| formula | case | theory | remark | result |
|---|---|---|---|---|
| m-HfO2 | pair made of nitrogen substituting for oxygen and a hydrogen interstitial (N_O–H_i), 3-coordinate O site, mean O–Hf bond length 2.08 Å, spin-only moments 0 μB (charge +2) and 1 μB (charge +1) | HSE06 | one charge is never the lowest (negative U) | ΔQ (+2/+1) 4.58 amu^½ Å; ΔR_max between charge states +2 and +1 0.60 angstrom |
| freestanding (011)-oriented ZrO2 thin film 8 cation layers thick, cut from the ferroelectric orthorhombic Pca2_1 phase | polar axis c, with 1 × (O added as a peroxide) on each face per 38 Å² cell, faces named by its polarization as cut | HSE06 on r2SCAN+rVV10 geometries | not checked against measurements; the film left that phase as it relaxed, and what it became depends on the search | surface excess energy per unit area relative to the parent crystal and gaseous O2 at 0 K, averaged over both sides 1.282 J/m^2; total energy referenced to the bulk monoclinic (P21/c) crystal and isolated O2 molecules at T = 0 K 441.2 meV per cation; vacuum level difference between the polar faces (positive minus negative) -0.01 eV |